DFT results

Sc2SbS [#166] by HSE12s => electronic density of states near the Fermi level (within about 0.4 eV) 0.356 states/eV per atom
tetragonal lead titanate by DD-PBE0 => strong-absorption edge at α = 10 × 10⁴ cm⁻¹ 4.764 eV, reflectance (589 nm) 16.98 %, refractive index at 589 nm 2.402, optical extinction coefficient at a wavelength of 589 nm 0.000, refractive index at 193 nm 2.918, optical extinction coefficient at a wavelength of 193 nm 1.623; vs measured: refractive index 2.75 (tetragonal, at 589 nm)
Cr3Si-type trimolybdenum silicide by r²SCAN+D3(BJ)-ATM+SOC => electronic density of states near the Fermi level (within about 0.4 eV) 0.458 states/eV per atom
La2FeRuGe2 [P-4m2], 1 + 1 superlattice by r²SCAN => θD^el 260.4 K
W-Ir-Pt compound W2IrPt [#25], 3:3 superlattice by GGA-PBEsol => E_f -0.31 eV/atom
HgCN2 [R-3m] by r²SCAN => CBM effective mass 0.49 mₑ
Ba-Mg-Co-Ga compound BaMgCoGa2 [#123] by GGA-PBEsol => C33 148.3 GPa, C44 28.76 GPa, VRH Poisson's ratio 0.220, polycrystalline longitudinal sound velocity 4.667 km/s, transverse elastic wave velocity in the polycrystal 2.795 km/s, θD^el 333.4 K
Sc2NAs [R-3m] by r²SCAN => cell volume per atom 15.5 Å³/atom
Pt-Cu-Ag compound Pt2Cu3Ag3 [#166], 2:2 superlattice by r²SCAN => E_f -0.03 eV/atom
Pb2Bi2S5, sheet, two layers, turned 180°, S over a deeper S by r²SCAN => E_vac − E_VBM 6.28 eV
yttrium cadmium nitride Y3CdN [#123] by PET-OMat-S (machine-learned potential) => E_f -0.79 eV/atom
Mn-Co compound Mn3Co [#187] by MACE-MPA-0 (machine-learned potential) => modulus of rigidity (Hill average) 86.41 GPa, VRH Young's modulus 227.3 GPa, C11 327.4 GPa, C12 164.3 GPa, C13 106.6 GPa, C33 437.3 GPa
cobalt molybdenum arsenide CoMoAs2 [#194] by MACE-MPA-0 (machine-learned potential) => E_f -0.27 eV/atom
Pt-Mg compound PtMg3 [#221] by TM => electronic density of states near the Fermi level (within about 0.4 eV) 0.341 states/eV per atom
Hf-Pd-Ni-Al compound HfPdNiAl [#216] by HSE => calculated band-gap energy 0.00 eV
Pt3Rb2Se2S2 [#42], 1:1 superlattice by optB88-vdW => hole effective mass mh* harmonically averaged over directions 0.792 mₑ